[MACE-MPA-0 (machine-learned potential)] NiTi2S4 (C2/m): bulk modulus K = 92 GPa
[DFT-r2SCAN] MoW2 (Cmcm): lattice parameter a = 3.162 Å, lattice parameter b = 13.41 Å, unit-cell parameter c = 4.473 Å, mass density = 16.23 g/cm3, nearest-neighbor distance averaged over all atoms = 2.737 Å, shortest Mo nearest-neighbour distance = 2.736 Å